DFT results

- a-Nb0.5Zr0.5O1.37N0.59/ML WSe2 interface: r²SCAN with hybrid band edges (remark: a learned potential made the glass; this method failed its lab check) conduction-edge offset (barrier for electrons) -0.256 eV, valence-edge offset (barrier for holes) 1.893 eV